formula, space group, system, method, result
HfS3 (hafnium trisulfide), "P2_1/m, no. 11", +2% uniaxial deformation along [100], HSE06+D3, lowest optical phonon at the zone centre (negative if imaginary) 66.02 cm⁻¹
GaInPd2, "P4/mmm, no. 123", -, TPSS, volume 16.1 Å³/atom
GaAg3, "Pm-3m, no. 221", under biaxial strain of +1.6% in the (111) plane, vdW-DF3-opt1, "density of states within about 0.2 eV of the Fermi level 0.322 states/eV per atom; mean Fermi velocity 11.01 10⁵ m/s; energy relative to the unstrained cell 3.588 meV/atom; mean in-plane stress, positive in tension 1.943 GPa"
PdPtSe4, "P2_1/c, no. 14", -, HSE06, theoretical smallest direct gap 1.515 eV